Computed values

| Crystal | Symmetry | Theory | Molecular-field ordering temperature without the contribution of the 4f moments [K] | θ_CW without 4f moments [K] | Width of the magnon spectrum [meV] | Maximum magnon velocity [km s⁻¹] |
|---|---|---|---|---|---|---|
| BaEr2NiO5 | #71 | r2SCAN | 278 | -263 | 79 | 45 |
| BaSm2CoO5 | #71 | r2SCAN | 305 | -299 | 55 | 32 |
| BaHo2NiO5 | #71 | r2SCAN | 276 | -260 | 78 | 45 |